Computed values

crystal & case & functional & remark & result \\
\hline
clean ruthenium (0001) surface & reaction MoOCl4 → MoCl4* + O*, 1.01 nm² supercell & rev-vdW-DF2//r2SCAN+rVV10 & r2SCAN+rVV10 missed its lab check on barriers; a higher saddle may lie on the way; a lower path may exist & transition-state energy (relative to the separated reactants) -3.88 eV; largest barrier from a minimum on the path itself 0.16 eV \\
bare Cu(111) & (cyclopentadienyl)trimethoxohafnium adsorbed on a full inhibitor layer of butanethiol (bound by BuSH → C4H9S* + ½ H2; 6.1 per nm²), 1.48 nm² cell & optB88-vdW//r2SCAN+rVV10 & not checked against measurements & molecular adsorption energy (negative if bound) -0.62 eV \\
OH-functionalized 4H-SiC(0001) with one group on each top-layer Si atom & reaction O-H* + RuCp2 → O-Ru(C5H5)* + CpH (RuCp2 = bis(cyclopentadienyl)ruthenium), 0.98 nm² supercell, gas pressure 10 Pa & transition-state theory on ωB97M-V//r2SCAN+rVV10 & not checked against measurements; on the hexagonally stacked one of this polytype's two terraces & Arrhenius activation energy of desorption of the gaseous product (250 °C) 0.31 eV; log10 of the rate constant of desorption of the gaseous product in s⁻¹ (250 °C) 12.5 \\
amorphous Si3N4 with 4.3 NH2 and 4.3 NH per nm², carrying the product of N-H* + Ru(dmpd)2 → N-Ru(dmpd)* + Hdmpd & reaction Ru(dmpd)* + H2 → RuH(dmpd)* + H* (with that H on an atom that held the fragment), 1.16 nm² supercell & r2SCAN+rVV10 & its edge-sharing tetrahedra may be unusually reactive; one patch of a glass that a learned potential made; the precursor's own reaction is doubtful; the slab has a lower form & length of the new H-N bond in the product 1.02 Å; length of the new Ru-H bond in the product 1.66 Å \\
clean TiN(100) surface & reaction [C6H5O3P]H* + Ru(EtCp)2 → [C6H5O3P]Ru(EtCp)* + EtCpH (Ru(EtCp)2 = bis(ethylcyclopentadienyl)ruthenium) at a full inhibitor layer of phenylphosphonic acid (bound by PhPO3H2 → PC6H6O3* + ½ H2; 4.5 per nm²), less one molecule per cell,, 1.78 nm² supercell, gas pressure 10 Pa & transition-state theory on rev-vdW-DF2//r2SCAN+rVV10 & not checked against measurements; a higher saddle may lie on the way; no saddle was found; the products lie above the transition state; with estimated vibrations & log10 of the net rate per site in s⁻¹, ignoring competing reactions (150 °C) -27.2; log10 of the net rate per site in s⁻¹, ignoring competing reactions (250 °C) -21.6; log10 of the net rate per site in s⁻¹, ignoring competing reactions (350 °C) -18.1 \\
amorphous HfO$_{2}$ surface bearing 6.7 OH groups per nm² & 1-octanethiol adsorbed, 2.39 nm² supercell, gas pressure 10 Pa & transition-state theory on optB88-vdW//r2SCAN+rVV10 & not checked against measurements; one patch of a glass that a learned potential made & log10 of the equilibrium fractional coverage by the intact molecule, ignoring reactions (250 °C) -0.4 \\
amorphous SiO$_{2}$ surface bearing 4.1 OH groups per nm² & reaction [C8H17O3P]H* + MoO2Cl2 → [C8H17O3P]MoO2Cl* + HCl at a full inhibitor layer of octylphosphonic acid (bound by OctPO3H2 + OH* → PC8H18O3* + H2O; 4.1 per nm²), 1.45 nm² supercell & r2SCAN+rVV10 & an unconfirmed saddle; one patch of a glass that a learned potential made; the slab has a lower form & Bader charge of the reacting O atom at the transition state -1.47 e; Bader charge of the reacting H atom at the transition state 0.47 e; Bader charge of the reacting Mo atom at the transition state 2.59 e; Bader charge of the reacting Cl atom at the transition state -0.43 e \\
unpassivated (111)-oriented CoSi$_{2}$ with a terminal Si-Co-Si trilayer & tetrakis(dimethylamido)hafnium adsorbed on a full inhibitor layer of butanethiol (bound by BuSH → C4H9S* + H*; 3.6 per nm²), less one molecule per cell,, 1.10 nm² supercell & transition-state theory on rev-vdW-DF2//r2SCAN+rVV10 & not checked against measurements; with estimated vibrations & Arrhenius activation energy of molecular desorption (250 °C) 0.88 eV; log10 of the rate constant of molecular desorption in s⁻¹ (150 °C) 8.6; log10 of the rate constant of molecular desorption in s⁻¹ (250 °C) 10.6; log10 of the rate constant of molecular desorption in s⁻¹ (350 °C) 12.0 \\
W(110) with a (2×1) array of threefold-coordinated O adatoms at a coverage of 0.5 ML & reaction MoCl5 → MoCl4* + Cl* at a full inhibitor layer of butanethiol (bound by BuSH → C4H9S* + ½ H2; 5.3 per nm²), less one molecule per cell,, 1.70 nm² supercell, gas pressure 10 Pa & transition-state theory on rev-vdW-DF2//r2SCAN+rVV10 & not checked against measurements; a product has no bond to the surface, and might desorb; an unconfirmed saddle; each molecule is taken to wait as the bound ion; the adsorbed precursor is ionized, so this holds only at about one per cell; the product can fall back, so it assumes a further step that takes 1 s; the reference layer relaxed to a lower form; with estimated vibrations & log10 of the net rate per site in s⁻¹, ignoring competing reactions (250 °C) -2.7; log10 of the net rate per site in s⁻¹, ignoring competing reactions (400 °C) -5.1; log10 of the net rate per site in s⁻¹, ignoring competing reactions (550 °C) -6.6 \\
Si(110), with one H on each top Si atom & reaction Si-H* + Hf(MeCp)2Me(OMe) → Si-Hf(MeCp)2Me* + MeOH (Hf(MeCp)2Me(OMe) = methoxo(methyl)bis(methylcyclopentadienyl)hafnium), 1.25 nm² cell & optB88-vdW//r2SCAN+rVV10 & r2SCAN+rVV10 missed its lab check on barriers; a lower path may exist; the saddle may be that of another motion & activation barrier (from the adsorbed state) 2.27 eV; transition-state energy (relative to the separated reactants) 1.46 eV \\
amorphous Al$_{2}$O$_{3}$ with a surface F density of 7.2 nm⁻² & reaction Ru(EtCp)2 → Ru(EtCp)* + EtCp* (Ru(EtCp)2 = bis(ethylcyclopentadienyl)ruthenium), 1.11 nm² supercell & r2SCAN+rVV10 & this method missed its lab check on barriers; an unconfirmed saddle; crowded by its periodic images; one patch of a glass that a learned potential made; the saddle may be that of another motion; the slab has a lower form & activation barrier (from the adsorbed state) 3.51 eV; transition-state energy (relative to the separated reactants) 2.24 eV \\
wz-CoO(0001) with 5.7 bridging OH nm⁻², as a model of the native oxide on cobalt & reaction O-H* + Ru(tmm)(CO)3 → O-Ru(CO)3(tmm·H)* (Ru(tmm)(CO)3 = tricarbonyl(trimethylenemethane)ruthenium) at a full inhibitor layer of 3-hexyne (bound by hexyne + H* → C6H11*; 2.8 per nm²), 1.40 nm² supercell, gas pressure 10 Pa & transition-state theory on r2SCAN+rVV10 & not checked against measurements; from a constrained structure, not a true saddle; with estimated vibrations & Arrhenius activation energy of the reaction from the adsorbed state (250 °C) 3.37 eV; log10 of the prefactor of the reaction from the adsorbed state in s⁻¹ (250 °C) 12.9; log10 of the rate constant of the reaction from the adsorbed state in s⁻¹ (250 °C) -19.5; log10 of the reaction probability per collision (250 °C) -34.3 \\